Computed values

## monoclinic (P21/c) HfO2 with Sr on 6.25% of the cation sites and Ta on 12.5% of the cation sites, stress-free, one quasi-random Hf26Ta4Sr2O64 cell
HSE06 results
mean static relative permittivity at constant strain: 18.8
lowest principal static dielectric constant at constant strain: 15.1
intermediate principal component of the static permittivity tensor (clamped): 20.0
largest eigenvalue of the static dielectric tensor at fixed strain: 21.3

## CCHCO on Pt(111)
optB88-vdW//rev-vdW-DF2 results
remark: the same calculation in rev-vdW-DF2 missed its lab check
E_form (ref. CH4(g), H2O(g), H2(g)): 3.80 eV

## trigonal Al3Cu2 (space group P-3m1, #164)
PBEsol on rescaled r2SCAN geometries results
remark: not checked against measurements
bulk ballistic G/A along [10-10] (T = 300 K): 0.591 ×10¹⁵ S/m²

## fully strained Al0.25Ga0.75As epilayer on GaAs(001), Ga atom (bonded to 3 As at 2.46 to 2.51 Å and 1 Ga at 2.49 Å; bonded to the added Ga; 6.5 Å into the Al0.25Ga0.75As from the interface) at Ga on As's site (charge -1; spin moment 1 μB; 4.9 Å into the Al0.25Ga0.75As from the interface) in a stack
r2SCAN ΔSCF on HSE06 geometries results
remark: atoms' shifts narrowly missed their lab check; one small model of the interface; the alloy is an ordered stand-in; the mean of any spin-split line; not converged with the cell's size
defect-induced shift in the Ga 2p binding energy of the same atom: -0.82 eV